HSE06 on r2SCAN geometries predicts that an O atom (bonded to 3 In and 1 Zn; 3.75 Å from the defect) at interstitial H (charge -1; as a hydroxyl; nearest metals Zn at 2.5 Å, Ga at 2.7 Å, Zn at 2.7 Å, In at 2.8 Å and Zn at 2.8 Å) in a-InGaZnO₄ (remark: such values missed their lab check; a learned potential made the glass; metals trap two of the electrons, and in HSE06 such forms are almost never as stable as charge +1; includes a lasting rearrangement of the glass; the sign means little, as η is near 1) has an electric quadrupole coupling constant C_Q of the O-17 nucleus of -4.08 MHz.